Simulation summary

At the HISS + one-dimensional multiphonon theory with HSE06 coupling level, a nearest-neighbor Hᵢ–Zr(Si) pair in quartz (SiO₂) in #154 (net spin 1 μB at charge 0 and 0 μB at charge -1, in a metastable form at charge 0) (remark: one charge is never the lowest (negative U); the carrier moves to other atoms on the way, and a lower barrier may exist; one vibration describes it poorly; other routes probably dominate; depends on where the coupling is taken; such values missed their lab check badly, and real capture can be far faster) shows a hole trapping cross-section at 300 K, direct multiphonon mechanism, trap charge -1 before capture of 1.4e-20 cm².

According to r2SCAN+rVV10, SiH₃(NiPr₂) on clean Cu(100) (coverage 0.99 per nm², reacted: split into SiC6H16N (on Cu) and H (on Cu), 1 Si-H bond opened) (remark: this method missed its lab check; other products may be lower) has an adsorption energy with surface reaction, referenced to the gas-phase molecule (exothermic negative) of -1.88 eV.

According to HSE06 + one-dimensional multiphonon theory, a nearest-neighbor Nᵢ–Ti(Hf) pair in monoclinic HfO₂ (net spin 0 μB at charge +3 and 1 μB at charge +2, in a metastable form at charge +2) (remark: it has rearranged away from the named sites; from an extrapolated curve; other routes probably dominate; depends on where the coupling is taken; such values missed their lab check badly, and real capture can be far faster) has a direct non-radiative multiphonon capture cross-section for electrons at 300 K, defect initially in charge state +3 of 6.9e-20 cm², a direct non-radiative multiphonon capture cross-section for electrons at 150 K, defect initially in charge state +3 of 3.2e-20 cm², a direct non-radiative multiphonon capture cross-section for electrons at 450 K, defect initially in charge state +3 of 2.4e-19 cm², a direct multiphonon rate coefficient for electron capture at T = 300 K into the defect with initial charge q = +3 of 6.5e-13 cm³/s and an activation energy of the electron capture cross-section near 300 K, charge state +3 of 0.06 eV.

At the r²SCAN level, interstitial Rh in Ta4N3 in I4/mmm (vacancy-ordered rock-salt structure) shows a q_Bader(Rh) of -1.43 e, a local magnetic moment on Rh of 0 μB, a V_rel of 16.1 Å³ and a minimum Rh-Ta distance of 2.33 Å.

According to PBEsol ΔSCF on r2SCAN+rVV10 geometries, a surface Al atom (bonded to H and 3 N; 0.1 Å above the adsorbate-free surface's top heavy atom; one of 2 alike) beside reacted Si2H6 (split into H4Si2 (on N) and 2 × H (on Al)) on bare AlN(10-10) (coverage 1.08 per nm²) (remark: its lab check passed, but had no case like this; its calibration, in a metal, may not carry over; other products may be lower) has a binding energy Eb of the aluminum 2p3/2 level with respect to the vacuum level of the surface without adsorbates (calibrated to one measured line) of 77.81 eV.

According to LAK on r2SCAN geometries, crystalline BAs (F-43m) containing 6.25 Se_As impurities per hundred As sites (2.3×10²¹ cm⁻³) (periodic array of neutral dopants, at the undoped r2SCAN lattice, no spin-orbit coupling) (remark: not checked against measurements) has a no. of mobile electrons per dopant atom of 1.

According to r2SCAN+rVV10 on rev-vdW-DF2 geometries, an ordered monolayer of the amine C10H6F17N (R-NH2 → RNH2*, R = 1H,1H,2H,2H-perfluorodecyl) on clean hexagonal La₂O₃(0001) (3.74 molecules per nm², 2 per cell) (remark: this kind of calculation missed its lab check; such changes were mostly too negative) has a vacuum level shift ΔE_vac on coating, excluding band bending of -0.33 eV.

According to LDA, La-doped polar orthorhombic (Pca2_1) Hf₀.₅Zr₀.₅O₂ with La on 6.25% of cation sites, compensating vacancies on 1.56% and uncompensated vacancies on 1.56% of the O sites (stress-free, one quasi-random Hf15Zr15La2O62 cell, uniform polarization reversal with the polar and spacer layers swapping roles) (remark: not checked against measurements) has a polarization switching barrier of 56.5 meV per formula unit, an end-point energy difference of the switching path (final minus initial) at fixed dopant arrangement of 37.4 meV per formula unit and a spontaneous polarisation along c, taken as half the switched charge of 50.2 μC/cm2.

According to HSE06 on r2SCAN geometries, an In atom (bonded to 6 O; 3.53 Å from the defect) (the higher in coupling of 2 such) at an O vacancy with one H 2.7 Å away (charge -1; as H on metal; the missing O was bonded to 1 In, 1 Ga and 1 Zn; the metals nearest to the vacant site are In at 1.3 Å, Ga at 1.6 Å, Zn at 2.7 Å, In at 3.1 Å and Ga at 3.4 Å) in amorphous InGaZnO4 (cooled at 270 K/ps) (remark: such values missed their lab check, which had only other elements; a learned potential made the glass; metals trap two of the electrons, and in HSE06 such forms are almost never as stable as charge +1; the sign means little, as η is near 1) has a C_Q(¹¹⁵In) of -201 MHz.

According to PBEsol ΔSCF on r2SCAN+rVV10 geometries, a surface Mo atom (bonded to 2 H and 10 Mo; 0.1 Å above the adsorbate-free surface's top heavy atom) beside reacted SiH3(NMe2) (split into C2H6NSi (on Mo) and 3 × H (on Mo)) on bare Mo(110) (coverage 0.89 per nm²) (remark: its lab check passed, but had no case like this; other products may be lower) has a Mo 3d5/2 binding energy (referenced to the Fermi level, calibrated to one measured line) of 227.84 eV and a molybdenum 3d5/2 core-electron binding energy shift (ΔCEBE) from the same level in the substrate of -0.05 eV.

At the r2SCAN+rVV10 level, the reaction Al-O + H2 → Al-H + H-O of one molecule with one Al-O bond in amorphous HfAl₂O₅ network (at the bond with the lowest transition state found) (remark: barely checked against measurements; a learned potential made the glass; probably about 0.2 eV too low, to judge by coupled cluster on molecules; the search is unsure in glasses with a metal) shows an E_act with respect to the molecule's most favorable state next to the bond of 0.20 eV.

At the ωB97X-D3(BJ) level, the activated complex of the bimolecular gas-phase abstraction in which MoO₂F₂ and SiCl₃ react to form MoO₂F and SiCl₃F (doublet path) shows an imaginary frequency magnitude of 138 cm-1, a length of the additional Mo-Si bond between the two reactants of 2.72 Å, a bond order (Mayer) of the additional Mo···Si bonding interaction between the reactants of 0.45, a net Hirshfeld charge on the first reactant moiety of -0.15 e and a net spin population on the first reactant fragment of 0.53.

According to r2SCAN+rVV10, a C atom (bonded to 3 H and N; one of 2 alike) of intact adsorbed HNMe2 on hydroxylated w-ZnO(0001) with a bridging OH coverage of 5.6 nm⁻² (coverage 0.92 per nm²) (remark: the slab has an unscreened polarization field; a bond of the surface opens) has a minimum bond distance r_min(C–H) of 1.09 Å, a length of the longest carbon–hydrogen bond of 1.10 Å, a C–N bond length of 1.46 Å and a height relative to the topmost heavy atom of the surface before adsorption of 1.4 Å.

At the DD-PBE0 on HSE06 geometries level, a Cd(Ga) center in beta-Ga₂O₃ (charge +1, spin 1, on the Ga site with 6 O at a mean 2.00 Å, about Cs symmetry, nucleus: O with 3 Ga at 1.89 to 2.13 Å and 1 Cd at 2.13 Å, 2.99 Å from the atom with the most spin) shows an isotropic ¹⁷O HFCC of -16.4 MHz, an A_dip(¹⁷O) (A∥ = A_iso + 2A_dip) of -21.9 MHz and an integrated spin magnetization in the atom's Voronoi volume of 0.262 electrons.

At the r2SCAN+rVV10 level, WF₆/GaN(0001), H on 3/4 of the outermost Ga atoms (coverage 0.95 per nm², intact) (remark: the slab has an unscreened polarization field; a bond of the surface opens) shows a closest bonding distance of adsorbate F to surface Ga of 2.05 Å, a closest bonding distance of adsorbate W to surface H of 1.85 Å and a largest adsorption-induced change in W-F bond length of 0.142 Å.

At the r2SCAN+rVV10 level, HBr-modified α-MoO₃(010) (5.4 molecules/nm² adsorbed on the bare surface) (1.29 nm² cell) (remark: a rebuilt layer, which a real surface needn't reach; from a provisional projection; the slab may be too thin) shows an average ICOHP of the Br-Mo bonds for added Br coordinated to 1 Mo of -4.30 eV and a mean Br-Mo bond order (ICOBI) for added Br bonded to 1 Mo of 0.89.

At the rev-vdW-DF2//r2SCAN+rVV10 level, the etch step (*N)SiF3 + HF(g) → *NH + SiF4(g) (HF breaking the last Si-N back bond; once the site has reacted with 2 HF) on amorphous Si3N4 with 4.3 NH2 and 4.3 NH per nm² (at the Si that starts bonded to F at 1.58, F at 1.58, F at 1.58 and N at 1.67 Å, whose 1.67 Å bond breaks, 1.16 nm² cell) (remark: not checked against measurements; one patch of a glass that a learned potential made; one site of one small amorphous model; the surface is metastable, as it has a lower form) shows a reactant adsorption energy (negative if bound) of -0.80 eV.

According to r²SCAN, an O atom (bonded to 1 In and 3 Zn; 3.09 Å from the defect) at interstitial H (charge -1; as H on metal; nearest metals Zn at 1.6 Å, Zn at 1.9 Å, Zn at 2.1 Å, Zn at 3.0 Å and Zn at 3.1 Å) in a-In-Zn-O (cation ratio In:Zn = 1:5) (remark: such values missed their lab check; a learned potential made the glass; usually not the lowest form at this charge) has a C_Q(¹⁷O) of -2.74 MHz and an EFG asymmetry parameter η of 0.23.

At the r2SCAN+rVV10 level, a Ti atom (in C8H19O3Ti; bonded to 3 O, and to 2 O of the surface) of the adsorbed product of the step O-Ti(OtBu)3* + H2O → O-Ti(OH)(OtBu)2* + tBuOH (earlier: Ti(OtBu)4 binds at O-H and loses OtBu as tBuOH) on hydroxylated anatase TiO2(001), with 4.7 terminal OH per nm² (coverage 0.78 per nm²) (remark: the real surface's full reconstruction is left out; the product may have lower forms) shows a minimum bond distance r_min(Ti–O) of 1.78 Å, a length of the longest titanium–oxygen bond of 2.12 Å, a closest Ti–O contact distance to the surface of 1.84 Å, a longest Ti–O(surf) bond length of 1.96 Å and a height relative to the topmost heavy atom of the surface before adsorption of 0.9 Å.

At the HSE06 level, a Fe(Hf) center in ordered Hf₀.₅Zr₀.₅O₂ in #7 (polar orthorhombic phase, Hf and Zr in alternate (001) planes, charge +1, spin 5/2, about C1 symmetry, nucleus: O with 1 Fe at 1.86 Å and 2 Zr at 2.10 to 2.25 Å, 1.86 Å from the atom with the most spin) (remark: a lower, rearranged state exists) shows a ¹⁷O principal hyperfine coupling constant (smallest in magnitude) of -0.43 MHz, a ¹⁷O principal hyperfine coupling constant (middle by magnitude) of -8.97 MHz, a largest-magnitude principal value of the ¹⁷O hyperfine tensor of -9.46 MHz and a core contribution to the ¹⁷O Fermi contact term of 0.95 MHz.

According to r²SCAN, Ti on Zr's site next to a vacancy of O in monoclinic ZrO2 in P21/c (in its lowest form at each charge) (remark: not checked against measurements) has a trap level Et − Ev (0/+1) of 3.46 eV, a pressure dependence of the (+1/0) level above EV, d(ET − EV)/dP of 6 meV/GPa and a d(EC − ET)/dp, +1/0 level of -5 meV/GPa.

According to RPBE//rev-vdW-DF2, the reaction Rh(cod)(Cp)* + O* → Rh(cod)* + cyclo[CH(O)CHCHCHCH]* on Rh(211) (cod: 1,5-cyclooctadiene) (remark: this method puts whole depositions too far uphill; an adsorbate's ring lies on the surface, and has nearly left its metal) has an energy change of the surface reaction, each species adsorbed on its own of -1.43 eV.

According to r²SCAN, a freestanding 2.33 nm (110) film of AlOs in #221 (11 atomic layers, 300 K, current along [1-10]) (remark: not checked against measurements) has a Sharvin conductance per unit width with EF shifted by -0.2 eV of 29.5 G₀/nm, a Sharvin conductance per unit width with EF shifted by -0.1 eV of 29.0 G₀/nm, a Sharvin conductance per unit width with EF shifted by +0.1 eV of 28.1 G₀/nm and a Sharvin conductance per unit width with EF shifted by +0.2 eV of 26.3 G₀/nm.

According to TASK on r2SCAN+rVV10 geometries, a shorted capacitor of polar (Pca21) ZrO2 (001) on Ti-ended TiN(111) and under Mo(110) (8 cation planes thick, rock-salt TiN and bcc Mo strained to fit the film, abrupt single-domain model, polarization counted from cubic fluorite, polarized away from the top interface) (remark: not checked against measurements; a band edge is near the Fermi level in r2SCAN+rVV10, so carriers may spill into the film) has an out-of-plane electric field in the film (negative when opposite to the polarization) of -7.7 MV/cm.